Calculations on La3LuO4Cl4 (I4mm) with DFT-PBE yield a volume of 19.2 Å3/atom.
Calculations on Ti5TaO10 (Amm2) with DFT-PBEsol yield an E_f of -2.91 eV atom⁻¹.
With DFT-PBEsol, we obtain for LaAgSTe (P21/c) ((010) in-plane biaxial strain of +0.8%) a calculated minimum direct band gap of 0.649 eV.
With rev-vdW-DF2, we obtain for cubic SrHfO3 (Pm-3m) a min. optical phonon freq. at Γ (imag. as negative) of 58.71 cm-1.
Calculations on a sheet of CdSeMoO6 (+3% biaxial strain in its plane) with DFT-PBEsol yield an E_vac − E_CBM of 5.23 eV.
With MACE-MPA-0 (machine-learned potential), we obtain for NbRuCuAl (Pmmm) (remark: doubtful: it relaxed to a cell whose proportions differ from the given one's by over 8%; without LO-TO splitting) a top zone-centre optical mode of 290 cm-1.
Calculations on HfAg5Sn2 (Pmm2) with DFT-PBEsol yield an electronic density of states near the Fermi level (within about 0.2 eV) of 0.427 states/eV per atom.
With HSE06@PBE, we obtain for Pb8S2Se3Te3 (Pmm2) a calculated minimum direct band gap of 0.841 eV.
Calculations on Mn3Fe2Ni (Pmm2) with DFT-PBEsol (remark: doubtful) yield a net magnetic moment μ of 0.35 μB/atom.
Calculations on MoC (P63/mmc) with optB88-vdW yield a volume of 12.2 Å3/atom.
Calculations on HfNbAlC (P-3m1) with PET-MAD-S 1.6 (machine-learned potential) yield an E_f of -0.70 eV atom⁻¹.
With DFT (LDA), we obtain for tetragonal cesium superoxide (I4/mmm) an electronic density of states near the Fermi level (within about 0.2 eV) of 2.041 states/eV per atom and an avg. Fermi velocity v_F of 1.149 10⁵ m/s.
With PBE+U, we obtain for Rb4FeGe2O7 (P-1) a cell parameter a of 6.517 Å, a length of lattice vector b of 7.376 Å and a lattice constant c of 7.449 Å.
With DFT (LDA), we obtain for a 2D form of ZrS2 (zirconium disulfide) (uniaxial ε = +1.5% along the shortest lattice translation) an E(ε) − E(0) of 1.717 meV per atom and a 2D uniaxial stress σ (positive in tension) of 1.136 N/m.
With DFT-PBE, we obtain for AuInSTe (R3m) a cell parameter a of 4.333 Å, a lattice constant c of 21.88 Å, a ρ of 6.602 g cm⁻³, an avg. NN distance r_NN of 2.574 Å, a min. Te–1NN distance of 2.862 Å and a distance from Te to its farthest first-shell neighbor of 2.862 Å.
Calculations on Ga2NAs (R3m) (on the lattice of Ga2NP) with DFT-PBEsol yield an avg. NN distance r_NN of 2.050 Å and an average distance from the As site to its 4 nearest neighbors of 2.314 Å.